Calculated properties

r2SCAN on HSE06 geometries gives Nb on Zr's site next to a vacancy of O in monoclinic ZrO2 (space group P21/c) (charge +2, spin 1/2, on the O site with 3 Zr at a mean 2.09 Å, about C1 symmetry, nucleus: Zr with 6 O at 2.04 to 2.24 Å, 3.57 Å from the atom with the most spin) (remark: hardly checked against measurements for such a metal; the isotropic part lacks core polarization; in a test radical the isotropic part was over 25% off the all-electron value) a ⁹¹Zr dipolar hyperfine term T (A∥ = a_iso + 2T) of -2.66 MHz.